Simulation summary

With rev-vdW-DF2, we obtain for a substitutional H atom in the top layer of Cu(110) (H against the vacancy wall, formation of the vacancy counted) (remark: metastable, as the impurity lies lower away from the site) a height of H above the clean surface's top atoms of 0.11 Å, a displacement of H from the lattice site of 1.92 Å, a distance from H to the nearest Cu of 1.72 Å, a Bader charge of H of -0.23 e and a largest displacement of a host atom of 0.08 Å.